Calculated properties

orthorhombic Mn3Fe3Ga2 (Amm2, orthorhombic), (010) biaxial strain, ε = +1.5%; PBEsol; theoretical band gap: 0.00 eV
cubic ordered Mg0.25Zn0.75Se (Pm-3m, cubic); HSE06; theoretical band gap: 0.00 eV
calcite-type SrCO3, -3% uniaxial deformation along [1-100]; r2SCAN (remark: doubtful); hole effective mass (harmonic mean over directions): 2.558 m₀
trigonal Cr2WMoN4 (P3m1, trigonal), +2.4% equibiaxial strain in (0001), other strain components zero; PBE; near-Fermi-level density of states (DOS, window half-width ≈ 0.4 eV): 0.659 states/eV per atom; total energy per atom referenced to zero strain: 23.68 meV per atom; avg. in-plane stress (+ = tension): 16.97 GPa
Ca3ZnO4 (Pm-3m); LDA; theoretical direct gap E_g,dir: 1.046 eV
tetragonal CsCuVN2 (P-4m2, tetragonal); PET-OMat-S (machine-learned potential); formation energy per atom: -0.23 eV atom⁻¹
trigonal Mg4Ta2Se9 (P-3c1, trigonal); HSE06@PBE; theoretical band gap: 1.35 eV
trigonal WMoS2Se2 (P3m1, trigonal); GFN1-xTB (tight binding); average volume per atom: 18.1 A^3/atom
HgSiNP (P3m1), +1.5% uniaxial strain along [11-20], other dimensions held; PET-OMat-S (machine-learned potential); frequency of the lowest Γ-point optical mode (negative values denote imaginary frequencies): 69.41 1/cm
orthorhombic SnAsGe2 (Pmm2, orthorhombic), under 2 GPa pressure; PET-OMAD-S (machine-learned potential); average volume per atom: 20.3 A^3/atom
tetragonal Sc2AgCu (P4mm, tetragonal); PET-MAD-S 1.6 (machine-learned potential); elastic stiffness coefficient c44: 49.57 GPa; VRH Poisson's ratio: 0.302; polycrystalline longitudinal sound velocity: 4.558 km/s; shear sound speed (polycrystalline): 2.427 km/s; Debye temperature from elastic constants: 302.8 K
tetragonal TiPt2Pd (P4mm, tetragonal); PBE; Fermi velocity averaged over the Fermi surface: 3.981 10⁵ m/s; spin polarisation near the Fermi level: -0.67 %; largest local magnetic moment (spin contribution): 0.296 Bohr magnetons
Ga2PBr (R3m); rev-vdW-DF2; average volume per atom: 26.5 A^3/atom
hexagonal close-packed Lu; PBEsol; near-Fermi-level density of states (DOS, window half-width ≈ 0.2 eV): 1.616 states/eV per atom; Fermi velocity averaged over the Fermi surface: 3.198 10⁵ m/s; orientationally averaged unscreened plasma frequency: 4.446 eV; in-plane Drude plasma frequency: 3.773 eV; c-axis Drude plasma frequency: 5.553 eV; (ρλ)_avg over directions: 9.364 10⁻¹⁶ Ω m²
monoclinic Pd3IrPt2Ge3 (Pm, monoclinic), (010) biaxial strain, ε = -1.5%; PBEsol; average volume per atom: 14.9 A^3/atom
B2 CoFe (Pm-3m, cubic); PBEsol (remark: without LO-TO splitting); highest Γ-point phonon frequency: 248 1/cm